Simulation summary

Crystal & System & Functional & H-I distance (new bond in the second product) [Å] & H-I Mayer bond order (new bond in the second product) \\
\hline
gas-phase reaction HfI4 + SiH(OSiH3)3 → Hf(Si(OSiH3)3)I3 + HI & second reactant: a molecular model of a hydride; surface modeled: silica & ωB97X-D3(BJ) & 1.61 & 0.99 \\